With r²SCAN, we obtain for RhAg3Cu4 (P2/m) (+0.8% biaxial strain in the (001) plane) a V/N of 14 A^3/atom.
Calculations on 3R-Ta2CS2 (R-3m) with HISS yield a calculated band-gap energy of 0.0 eV.
With r²SCAN, we obtain for tetragonal Bi2RuFeO6 (P4/mmm, #123) (under an applied pressure of 5 GPa) a density of states within about 0.2 eV of the Fermi energy of 0.230 states/eV per atom, a spin polarisation in the vicinity of the Fermi level of -64.62 % and a largest single-site spin moment (m_max) of 3.989 μ_B.
With HSE, we obtain for trigonal Sn3Ti2SSe9 (P3m1, #156) (lattice parameters set to Sn3Zr2SSe9 values) a calculated Eg (direct) of 0.982 eV.